Q: What does DFT (PBEsol) give for WNb6 [#12]?
A: The Debye temperature from elastic constants is 248.1 K.

Task: estimate the DFT (PBEsol) result for ordered Li3Sb0.5As0.5 [#129] (2 + 2 superlattice).
Answer: Debye temperature from elastic constants 407.1 K

Q: What does HSE06 hybrid DFT give for AgBa2 [#164]?
A: The Debye temperature from elastic constants is 93.42 K.

Task: estimate the DFT (PBEsol) result for Zn2BeS3 [#156].
Answer: Debye temperature from elastic constants 419.9 K

Q: What does DFT (PBEsol) give for CuSbS [#31]?
A: The Debye temperature from elastic constants is 246.2 K.

Q: What does DFT (PBEsol) give for AuSrO2 [#12]?
A: The Debye temperature from elastic constants is 270.3 K.

Task: estimate the r2SCAN meta-GGA result for Ir2LaBaGe6 [#38].
Answer: Debye temperature from elastic constants 302.5 K

Q: What does PET-OMat-S (machine-learned potential) give for ScCrCu2O4 [#12]?
A: The Debye temperature from elastic constants is 424.5 K.

Q: What does DFT (PBEsol) give for MgCd6S7 [#160]?
A: The Debye temperature from elastic constants is 229.5 K.

Task: estimate the DFT (PBEsol) result for NaInTe2 [P-3m1].
Answer: Debye temperature from elastic constants 177.4 K

Task: estimate the DFT (PBEsol) result for ordered Sr0.8Ca0.2S [#139].
Answer: Debye temperature from elastic constants 353.7 K

Q: What does DFT (PBEsol) give for ordered MgGe0.5Si0.5As2 [#82]?
A: The Debye temperature from elastic constants is 297.7 K.